First-principles data

Calculations on Sn on the As site (Sn$_{\mathrm{As}}$) in Cu$_3$AsS$_2$Se$_2$ (space group No. 42) (substitution level 1/4) with SG4 (remark: doubtful: it includes the strain energy of another functional's geometry) yield a substitution energy of -1.12 eV.

With SevenNet-0 (machine-learned potential), we obtain for Pt on the Al site (Pt$_{\mathrm{Al}}$) (site 2 of 2) in D022 Al$_3$Ta (substitution level 1/27) a substitution energy of -1.89 eV.

With PBEsol, we obtain for Pd on the Ir site (Pd$_{\mathrm{Ir}}$) in InIr$_2$Sc$_4$ (space group No. 166) (substitution level 1/8) a substitution energy of 0.26 eV.

Calculations on Cs substituting for Ba in Ba3NiO4 (space group R-3c) (1 in 12) with PBEsol yield a substitution energy of 3.12 eV.

With MACE-MPA-0 (machine-learned potential), we obtain for Ag on the Mg site (Ag$_{\mathrm{Mg}}$) (site 3 of 3) in Cd$_3$Mg$_3$S$_5$Se (space group No. 6) (substitution level 1/6) a substitution energy of 2.90 eV.

Calculations on Al substituting for Ge in Sc8Ge3BiTe4 (space group R-3m) (1 in 6) with r2SCAN+SOC (remark: doubtful: it includes the strain energy of another functional's geometry) yield a substitution energy of 2.17 eV.

With optPBE-vdW, we obtain for Hg substituting for Al in Au7Al3 (space group P63mc) (1 in 12) (remark: doubtful: it includes the strain energy of another functional's geometry) a substitution energy of 1.41 eV.

With r2SCAN, we obtain for Ru on the Fe site (Ru$_{\mathrm{Fe}}$) in Co$_2$FeMn (space group No. 123) (substitution level 1/8) a substitution energy of 0.53 eV.

Calculations on Pb on the Ga site (Pb$_{\mathrm{Ga}}$) (next to 1 In, 2 S and 1 Se) in a sheet of Ga$_3$In$_3$SSe$_5$ (substitution level 1/9) with BEEF-vdW (remark: doubtful: it includes the strain energy of another functional's geometry) yield a substitution energy of 1.18 eV.

Calculations on Si substituting for Al in Sc2Co3Al (space group R-3m) (1 in 4) with HSE06 (remark: doubtful: it includes the strain energy of another functional's geometry) yield a substitution energy of -1.21 eV.

With r2SCAN, we obtain for Ir substituting for Si in Co3Si (space group P63/mmc) (1 in 6) a substitution energy of 1.76 eV.

Calculations on Bi on the Sb site (Bi$_{\mathrm{Sb}}$) in GaInAsSb (space group No. 17) (substitution level 1/8) with LDA (remark: doubtful: it includes the strain energy of another functional's geometry) yield a substitution energy of 0.37 eV.

With r2SCAN, we obtain for S on the O site (S$_{\mathrm{O}}$) (4-fold site) in Al$_2$K$_2$O$_3$F$_2$ (space group No. 12) (substitution level 1/12) a substitution energy of 3.23 eV.

Calculations on Zr on the Nb site (Zr$_{\mathrm{Nb}}$) (site 1 of 2) in Nb$_2$TaN$_3$ (space group No. 164) (substitution level 1/16) with r2SCAN yield a substitution energy of -1.07 eV.

Calculations on Se on the O site (Se$_{\mathrm{O}}$) (site 7 of 7) in CoEu$_2$S$_2$Te$_2$O$_{14}$ (space group No. 2) (substitution level 1/28) with PBEsol yield a substitution energy of 3.92 eV.

With PET-OMAD-S (machine-learned potential), we obtain for Hf on the Zr site (Hf$_{\mathrm{Zr}}$) in ZrTe$_3$ (space group No. 11) (substitution level 1/8) (remark: doubtful: it includes the strain energy of another functional's geometry) a substitution energy of 0.35 eV.